Computed values

[PBEsol] Zr2CuZn6, (0001) film, about 11 Å thick (on the ordered crystal's own axes), with Ag for the outermost Zn: vacuum work function = 4.50 eV
[vdW-DF-cx] CaZn2GaAl(100) surface (space group No. 44), 10.2 Å thick film: vacuum work function = 3.58 eV
[HSE06] TaNiGe(001) surface (space group No. 62), 3.6 Å thick film: vacuum work function = 4.13 eV
[mBEEF] PbSnSe2 (space group R-3m), (11-20) surface, 10.6 Å film: vacuum work function = 4.30 eV